Simulation summary

a Si dangling bond (backed by three N) with Sb in place of the Si near the interface of Si3N4 on the polar faces of GaN (5.1 Å into the amorphous Si3N4 from interface 2, the N face, (000-1), of GaN against Si3N4) was studied in HISS (remark: one site in one model; a metastable level in HSE06; involves a charge at which the stack's own anions bond to each other; the carrier is trapped on other atoms nearby; the same calculation in HSE06 missed its lab check), where its Fermi level position above the GaN VBM where the stable charge state changes between +2 and +1 equals 1.47 eV and its Fermi level position above the GaN VBM where the stable charge state changes between +2 and 0 equals 1.35 eV.
a missing nitrogen atom with 2 added hydrogen atoms near the GaN(0001)/Al2O3 interface (N-face GaN(000-1)/Al2O3, interface no. 2, 6.2 Å on the GaN side) was studied in TASK (remark: one site in one model; the same calculation in HSE06 missed its lab check), where its Fermi level position above the GaN VBM where the stable charge state changes between +1 and -1 equals 2.82 eV.
N-vacancy defect near the interface between Al2SiO5 and GaN(0001) (N-face GaN(000-1)/Al2SiO5, interface no. 2, 0.8 Å on the GaN side) was studied in HISS (remark: one site in one model; a metastable level in HSE06; includes a wider rearrangement of the stack; the same calculation in HSE06 missed its lab check), where its Fermi level position above the GaN VBM where the stable charge state changes between +3 and +2 equals 1.17 eV, its Fermi level position above the GaN VBM where the stable charge state changes between +2 and +1 equals 1.08 eV and its Fermi level position above the GaN VBM where the stable charge state changes between +1 and 0 equals 3.88 eV.
a near-interface H_i at the GaN(1-100)/SiO2 interface (host a-SiO2, depth from interface 1: 0.1 Å, bonded neighbors: 1 N at q = +1, 1 N at q = -1) was studied in DFT (r2SCAN) (remark: one site in one model; one charge is only metastable; the H stays a proton, with its electrons on the stack's own atoms; the same calculation in HSE06 missed its lab check), where its Fermi level position above the GaN VBM where the stable charge state changes between 0 and -1 equals 2.37 eV.